Calculated properties

r²SCAN+rVV10//rev-vdW-DF2 run on reaction Ru(PhEt)(chd)* + O* → Ru(cyclo[C(CHCH3)CHCHCHCHCH])(chd)* + OH* on Ru(10-11), PhEt: ethylbenzene, chd: 1,3-cyclohexadiene (remark: the same calculation in rev-vdW-DF2 missed its lab check) finished: transition-state energy relative to the separately adsorbed reactants = 1.69 eV
DFT (r2SCAN) run on TiSi (Pnma), free-standing 1.3 nm thick (100) film, 16 atomic layers, both faces Ti-terminated and cut 0.86 Å above the next Si layer, 300 K, current along [001] (remark: not checked against measurements; very sensitive to the Fermi level) finished: ballistic conductance per unit width G/W = 3.00 G₀/nm, G_ballistic/A = 0.178 ×10¹⁵ S/m², ballistic conductance per area normalized to the bulk value = 0.769, σ/σ_bulk (same constant τ) = 0.477
rev-vdW-DF2 run on ligand-elimination step Rh(CH₂CHCH₂)* + H* → Rh* + CH₃CHCH₂* on Rh(111) (remark: this method puts whole depositions too far uphill) finished: reaction energy for separately adsorbed reactants and products = 0.55 eV
r²SCAN+rVV10 run on wurtzite Al₀.₆₇Sc₀.₃₃N alloyed with Ti at 8.33% of the metal sites and C at 8.33% of the non-metal sites, relaxed lattice parameters and positions (zero stress), one Al₂₈Sc₁₆Ti₄C₄N₄₄ SQS, no configurational averaging finished: static dielectric constant in the c-plane, strain-clamped = 10.51, static dielectric constant along c at fixed strain = 15.61
PBE0-D3(BJ)//ωB97X-D3(BJ) run on dissociative electron ionisation of an isolated ZrH molecule (products: Zr, H⁺, 2 e⁻) (remark: not checked against measurements; a ground state's spin is unsure; an atom's spin-orbit lowering may be too small) finished: thermodynamic threshold energy at 0 K = 16.45 eV
DFT (PBEsol) run on single Ru adatom on one layer of pseudomorphic Mo on Ta(110) (remark: not checked against measurements; the added element's arrangement is assumed) finished: Ea for hopping along the fast-diffusion direction = 0.793 eV, energy barrier for the exchange mechanism with a surface atom = 1.094 eV
r²SCAN + SOC + Boltzmann transport with a constant relaxation time run on Heusler InNi₂Sc, r2SCAN-relaxed structure (remark: the same calculation in r2SCAN missed its lab check on Hall coefficients for a constant mean free path) finished: weak-field ordinary Hall coefficient at 295 K = 0.620 ×10⁻¹⁰ m³/C
r²SCAN+rVV10 run on 2-butyne adsorbed on hydroxylated α-Al2O3(0001), with 15.3 bridging OH per nm², adsorbed without dissociation, 0.73/nm² (remark: not checked against measurements) finished: binding energy to the surface (negative if bound) = -0.55 eV
rev-vdW-DF2//r²SCAN+rVV10 run on clean Si₀.₇₅Ge₀.₂₅(001)-(2×1) strained to Si (−1.0%), reaction BH3(g) → BH2* + H* (dissociative adsorption; BH2 goes to the Ge atom and H to the Si atom) at the two atoms of one dimer (bare Si and bare Ge), 2.36 nm² surface cell (remark: not checked against measurements; one random arrangement of the alloy; other bonds change too) finished: energy of reaction, from isolated reactants to product = -1.60 eV
hybrid DFT (HSE06) run on GaN, N-on-Ga antisite defect (NGa), total magnetic moment 1 μB for q = -1 and 2 μB for q = -2 (remark: the spin is unsure; such values missed their lab check) finished: structural relaxation energy of the q = -1 state from the atomic positions of the q = -2 state = 0.80 eV, Huang–Rhys factor S for relaxation in charge state -1 from the geometry of charge state -2 = 16, ħω_eff, charge state q = -1, along the -1/-2 configuration coordinate = 46 meV, structural relaxation energy of the q = -2 state from the atomic positions of the q = -1 state = 0.95 eV, Huang–Rhys factor S for relaxation in charge state -2 from the geometry of charge state -1 = 17, ħω_eff, charge state q = -2, along the -1/-2 configuration coordinate = 52 meV
transition-state theory on HSE06-D3(BJ)//r²SCAN+rVV10 run on amorphous HfO₂ film surface with an areal OH density of 6.7/nm², phenylphosphonic acid adsorbed, 1.19 nm² supercell (remark: not checked against measurements; one patch of a glass that a learned potential made) finished: Ea(molecular desorption, 250 °C) in the Arrhenius rate law = 2.21 eV, decadic logarithm of the molecular desorption rate constant in s⁻¹ at 150 °C = -6.2, decadic logarithm of the molecular desorption rate constant in s⁻¹ at 250 °C = -1.2, decadic logarithm of the molecular desorption rate constant in s⁻¹ at 350 °C = 2.2, decadic logarithm of the molecular desorption rate constant in s⁻¹ at 450 °C = 4.7
HSE06-D3(BJ)//r²SCAN+rVV10 run on Si(111) with every top Si atom bearing a single H, etch step (*Si)SiF3 + HF(g) + H2O(g) → *SiH + H2O(g) + SiF4(g) (HF breaking the last Si-Si back bond, with H2O as the proton's relay; once the site has reacted with 2 HF), 1.15 nm² surface cell (remark: not checked against measurements; a better way to the gas may need less; the product probably lies well above its usual form) finished: E_des of both gaseous products = 0.54 eV
r²SCAN ΔSCF on r²SCAN+rVV10 geometries run on hydroxylated w-ZnO(0001) with a bridging OH coverage of 5.6 nm⁻², surface Zn atom (bonded to 3 O, and to O of the adsorbate; 1.2 Å below the adsorbate-free surface's top heavy atom) beside the adsorbed product of the step O-ZnEt* + H2O → O-Zn(OH)* + C2H6 (earlier: ZnEt2 binds at O-H and loses Et as C2H6), θ = 0.92 nm⁻² (remark: its lab check passed, but had no case like this; the slab has an unscreened polarization field; the slab's own field lowers the top's lines by roughly 0.2 eV against the substrate's; its calibration, in a metal, may not carry over; the product may have lower forms) finished: Zn 2p3/2 core ionization energy (relative to the vacuum level of the surface with no adsorbate, calibrated using one experimental peak) = 1024.22 eV
transition-state theory on HSE06-D3(BJ)//r²SCAN+rVV10 run on α-cristobalite SiO₂(101) surface with a single-silanol density of 4.9 nm⁻², reaction O-H* + InMe3 → O-InMe2* + CH4 (first ligand exchange), 1.63 nm² surface cell (remark: r2SCAN+rVV10 missed its lab check on barriers) finished: log10 k (s⁻¹) for barrier crossing from the adsorbed state, 300 °C = 6.9, log10 k (s⁻¹) for barrier crossing from the adsorbed state, 400 °C = 7.6
rev-vdW-DF2 run on Au adatom on a freestanding 1T-phase SnS₂ monolayer (remark: not checked against measurements) finished: neutral defect formation energy referenced to fcc Au = 1.35 eV
DFT-LDA run on Ce-doped polar orthorhombic ZrO₂ (Pca2₁) with Ce on 12.5% of cation sites, Zr₂₈Ce₄O₆₄ SQS (one configuration), (001) film, in-plane strain +2% biaxial, single domain, long axis labelled 1, polarization axis labelled 3 with its sense taken from the fluorite parent (remark: not checked against measurements) finished: piezoelectric tensor component e33 = -2.53 C m⁻², piezoelectric tensor component e31 = -1.99 C m⁻², piezoelectric tensor component e32 = -1.79 C m⁻², piezoelectric tensor component e15 = -0.32 C m⁻², piezoelectric tensor component e24 = 0.64 C m⁻²
DFT (r2SCAN) run on amorphous In-Zn oxide (In:Zn = 1:1), Zn atom (bonded to 4 O; 3.22 Å from the defect) at an O vacancy holding two H (charge 0; as two H on metals; the missing O was bonded to 3 In and 1 Zn; nearest metals Zn at 1.9 Å, In at 2.1 Å, In at 2.2 Å, In at 2.7 Å and Zn at 3.2 Å) (remark: not checked against measurements; a learned potential made the glass; with the core hole its sign may differ) finished: Zn 1s BE shift (initial state only) vs. mean Zn BE of the defect-free film = -0.08 eV, initial-state Zn 1s core-level binding energy shift relative to the same atom in the defect-free structure = -0.04 eV
r²SCAN-D4//ωB97X-D3(BJ) run on dissociative (e,2e) reaction of gas-phase InH yielding In⁺ and atomic H (remark: not checked against measurements) finished: thermodynamic threshold energy at 0 K = 8.33 eV
HSE06 on r²SCAN geometries run on amorphous In-Ga oxide (In:Ga = 3:1), In atom (bonded to 6 O; 2.18 Å from the defect) at an O vacancy (charge +2; the missing O was bonded to 3 In; nearest metals In at 2.2 Å, In at 2.3 Å, In at 2.3 Å, In at 3.6 Å and In at 3.6 Å) (remark: such values missed their lab check, which had only other elements; a learned potential made the glass) finished: C_Q (e²qQ/h) of ¹¹⁵In = 111 MHz
r²SCAN on HSE06 geometries run on Si2N2O (Cmc21), B on Si's site next to a vacancy of O, charge 0, spin 1/2, about C1 symmetry, nucleus: Si with 3 N at 1.73 to 1.74 Å, with the most spin (remark: the isotropic part lacks core polarization) finished: Si-29 contact hyperfine constant = -886 MHz, ²⁹Si anisotropic HFCC A_aniso (A∥ = A_iso + 2A_aniso) = -56.9 MHz
DFT (r2SCAN) run on Ti-terminated C49 TiSi2(010) / 4 atomic planes of hcp Ru(0001) / Ti-terminated C49 TiSi2(010) junction, films in order from the bottom, supercell of 6/12/6 surface cells, strained ≤ 2.4% to match, close-packed rows of each film at 13° then 13° to those of the film below (remark: an idealized interface) finished: interlayer spacing (between the Ru and the upper TiSi2) = 2.15 Å, minimum interatomic distance d_min(Ru–Si) between Ru and the upper TiSi₂ slab = 2.42 Å, minimum interatomic distance d_min(Ru–Ti) between Ru and the upper TiSi₂ slab = 2.42 Å
HSE06//r²SCAN+rVV10 run on initially clean bixbyite In₂O₃(111) after adsorption of 5.1 HBr/nm², 1.78 nm² surface cell (remark: a rebuilt layer, which a real surface needn't reach) finished: vacuum-level shift ΔE_vac from the unmodified surface, with the slab-interior potential as reference = 1.29 eV
DFT (r2SCAN) run on non-crystalline In–Ga–Zn oxide with [In]:[Ga]:[Zn] = 1:2:1, O atom (bonded to 2 Ga and 1 Zn; 3.82 Å from the defect) at an O vacancy holding two H (charge +2; as one H on metal and a hydroxyl; the missing O was bonded to 2 In, 1 Ga and 1 Zn; nearest metals Zn at 2.0 Å, Ga at 2.1 Å, In at 2.5 Å, In at 2.9 Å and Ga at 3.2 Å) (remark: such values missed their lab check; a learned potential made the glass) finished: ¹⁷O NMR quadrupolar coupling parameter C_Q = 5.06 MHz, EFG asymmetry parameter η = 0.53
ωB97X-D3(BJ) run on gaseous CH2BrI⁺, doublet, rearranged, cation of: bromoiodomethane finished: C partial atomic charge (Hirshfeld) = -0.03 e, per-atom H Hirshfeld charge = 0.10 e, Br partial atomic charge (Hirshfeld) = 0.29 e, I partial atomic charge (Hirshfeld) = 0.53 e, spin population (Hirshfeld) of the carbon atom = 0.02, spin population (Hirshfeld) of each hydrogen atom = 0.00